Calculated properties

According to PBEsol, Cd$_2$SnGeO$_6$ (R3) has a theoretical VBM–CBM gap of 0.88 eV.

At the HSE06 level, In$_2$PAs (F$\bar{4}$3m) shows a theoretical VBM–CBM gap of 0.85 eV.